At the rev-vdW-DF2//r2SCAN+rVV10 level, the reaction [C5H7O2]* + CoCp(CO)2 → [C5H7O2]Co(C5H5)(CO)* + CO (CoCp(CO)2 = dicarbonyl(cyclopentadienyl)cobalt) at a full inhibitor layer of acetylacetone (enol) (bound by Hacac → C5H7O2* + ½ H2; 2.5 per nm²) on bare Ru(0001) surface (1.57 nm² supercell) (remark: not checked against measurements) shows a ΔEr for forming the adsorbed products from the non-interacting reactants of 1.57 eV and an energy of the separated products relative to the separated reactants of 1.69 eV.

According to HSE, O vacancy in the vicinity of the a-InGa₃Zn₂O₈/a-HfO₂ interface (site with 2 Hf and 1 In neighbors in amorphous HfO₂, 0.2 Å away from interface 1, electron chemical potential at the a-InGa₃Zn₂O₈ VBM, with respect to O₂ molecules) (remark: one site in one model; not checked against measurements) has a formation energy of the defect with charge q = 0 of 4.01 eV.

According to PBE0-D3(BJ)//ωB97X-D3(BJ), gaseous Ti(C5Me5)⁺ (triplet, cation of: (pentamethylcyclopentadienyl)titanium) (remark: the singlet is spin-contaminated, so the true gap is probably about twice this) has a singlet–triplet electronic energy gap (ES − ET) of 0.36 eV.

At the ωB97M-V//ωB97X-D3(BJ) level, SiCl₂⁻ formation from gaseous SiCl₂(CO) by electron-induced dipolar dissociation with loss of CO⁺ (remark: not checked against measurements) shows a minimum energy thermochemically required for the reaction at 0 K of 13.19 eV.